Task: estimate the r²SCAN result for a Zn atom (neighbours O at 1.93, 2.06, 2.18 and 2.30 Å; H at 1.78 Å; nearest metal Zn at 2.82 Å; 1.78 Å from the defect) at an O vacancy holding one H (charge 0; as H on metal; the missing O was bonded to 1 Ga and 2 Zn; nearest metals Ga at 1.8 Å, Zn at 1.9 Å, Zn at 2.1 Å, Zn at 2.8 Å and Zn at 3.8 Å) in amorphous InGaZnO4 with a low mass density of 5.24 g cm⁻³ (remark: a learned potential made the glass; it may ionize in a larger cell; this form is never the stable one in HSE06).
Answer: atomic s spin population ρs in the PAW sphere 0.012 electrons, spin-up minus spin-down p occupancy of the atom's PAW sphere 0.010 electrons and d spin density integrated over the atom's PAW sphere 0.006 electrons